orthorhombic FeSi2, Zr at the Fe position (ZrFe) (site 2 of 2), 1-in-16 replacement; HSE06 (remark: doubtful: two programs disagree under PBEsol); substitution energy: 2.8 eV